First-principles data

Compound; Space group; Method; Calculated band gap [eV]
Sr₃P₄; Fdd2, #43; HSE06 hybrid DFT; 1.56